Compound & Symmetry & Functional & Result \\
\hline
KAtF$_{2}$ & R$\bar{3}$m & r2SCAN shifted to the HSE06 gap & static refractive index n(0) 1.65; optical dielectric constant 2.72; refractive index at 589 nm 1.68; birefringence Δn at long wavelengths 0.163; birefringence Δn at 589 nm 0.173; direct absorption edge (α = 1 μm⁻¹) 4.95 eV \\
Mn$_{4}$GaC$_{2}$As & P$\bar{6}$m2 & r2SCAN & C11 276 GPa; C12 87.4 GPa; C13 97.6 GPa; C33 288 GPa; C44 93.7 GPa \\
Li$_{2}$CeNdSe$_{4}$ & P2/m & r2SCAN+rVV10 & electron band mass 0.53 mₑ \\
NiIrZnGa & F$\bar{4}$3m & r2SCAN & Bader volume averaged over Ni sites 11.5 Å³; Bader volume averaged over Ir sites 19.0 Å³; Bader volume averaged over Zn sites 10.1 Å³; Bader volume averaged over Ga sites 10.8 Å³ \\
Wadsley–Roth Nb$_{12}$WO$_{33}$ & - & r2SCAN & effective mass of electrons along the crystallographic b axis 0.44 mₑ; electron effective mass at 18° from c* 2.0 mₑ; electron m* at 18° relative to the a axis 3.2 mₑ \\
Cs$_{2}$AgPdF$_{6}$ & Fm$\bar{3}$m & r2SCAN & magnetic moment at the Ag site -0.11 Bohr magnetons; magnetic moment at the Pd site 0.82 Bohr magnetons \\
AgMgAlCl$_{6}$ & P$\bar{3}$1c & r2SCAN & principal component of the electric field gradient at the silver site -1.50 ×10²¹ V/m²; electric field gradient asymmetry η at the silver nucleus 0.00; principal component of the electric field gradient at the magnesium site 0.27 ×10²¹ V/m²; electric field gradient asymmetry η at the magnesium nucleus 0.00; unsigned quadrupole coupling constant (QCC) of Mg 1.30 MHz; highest Mg NQR frequency 0.391 MHz \\
BaPuO$_{2}$(TeO$_{3}$)$_{2}$ & C2/m & r2SCAN+rVV10 & effective mass of electrons along the crystallographic b axis 2.2 mₑ; conduction-band effective mass along c 28 mₑ \\
Fr2KBiF6 & Fm-3m & r2SCAN & bulk modulus B$_{0}$ 32 GPa \\
V$_{3}$Mn$_{5}$ & Cmmm & r2SCAN & bulk modulus B$_{0}$ 93 GPa \\
La2Pt3SnGe4 & P-4m2 & r2SCAN & volume 20.4 Å³ per atom \\
LaMgGa$_{3}$ & I$\bar{4}$m2 & r2SCAN & worst-axis ρ$_{0λ}$ 23.0 ×10⁻¹⁶ Ω m² \\
Ba2NiAgN & P4/mmm & r2SCAN & Bader volume averaged over Ba sites 26.6 Å³; Bader volume averaged over Ni sites 19.8 Å³; Bader volume averaged over Ag sites 32.3 Å³; Bader volume averaged over N sites 14.6 Å³ \\
MgAg$_{4}$In & C2/m & r2SCAN & orbital-resolved DOS at E$_{F}$ for Ag 4d (eV⁻¹ per Ag atom) 0.036; orbital-resolved DOS at E$_{F}$ for In 5s (eV⁻¹ per In atom) 0.082; orbital-resolved DOS at E$_{F}$ for In 5p (eV⁻¹ per In atom) 0.48 \\
HfZr5Zn4 & P4/mmm & r2SCAN & bulk modulus B$_{0}$ 111 GPa \\
Mg7NiO8 & P4/mmm & r2SCAN+U & conduction-band density-of-states effective mass 4.8 mₑ; effective conduction band density of states (300 K) 2.6e+20 cm^-3; ΔE to next CB (same spin) 0.28 eV; effective mass of a hole (m*$_{h}$) 2.6 mₑ; hole DOS mass m$_{dh}$ 7.8 mₑ; valence band effective density of states N$_{v}$ at 300 K 5.5e+20 cm^-3 \\